Simulation summary

Q: What does r2SCAN meta-GGA give for Sr4Hf3O10 (strontium hafnium oxide) (I4/mmm)?
A: The clamped-ion dielectric permittivity ε(∞) is 3.94, the index of refraction (n) is 1.98, the Δn is 0.006, the sub-bandgap reflectance is 0.109, the high-frequency polarizability α∞ is 29.1 Å³ per formula unit and the maximum polar-mode LO frequency ωLO is 754 cm^-1.

Q: What does r²SCAN+rVV10 and r²SCAN give for NbIrSe4 (niobium iridium selenide) (Cm)?
A: The 46 component of the elastic stiffness tensor in Voigt notation is -14.7 GPa.

Task: estimate the r2SCAN meta-GGA result for SrCrO4 (I41/a).
Answer: static dielectric constant ε0 10.7

Task: estimate the r²SCAN+rVV10 result for Bi2MnSe4 (bismuth manganese selenide) (C2/m) (at T = 300 K).
Answer: κ_lat 1.0 W/mK, lattice thermal conductivity without isotope scattering 1.0 W/mK, κL at 100 nm grain size 0.87 W/mK, lattice thermal diffusivity 0.68 mm²/s, heat capacity at constant volume (Cv) 1.53 MJ/(m³ K) and heat-capacity-weighted anharmonic linewidth-to-frequency ratio in percent 4.0